Within HSE06, TiIr2Al5 (I4/mmm) is found to have a density of states within about 0.2 eV of the Fermi energy of 0.332 states/eV per atom, a VRH shear modulus G of 98.91 GPa, an aggregate Young's modulus Y (VRH) of 243.9 GPa, an elastic stiffness constant C11 of 284.1 GPa, an elastic stiffness constant C12 of 108.6 GPa and an elastic stiffness constant C13 of 92.22 GPa.
BeZnSe2 (Cm) (+1.6% uniaxial strain along [010]) was studied in r²SCAN0, where its computed electronic band gap equals 4.5 eV.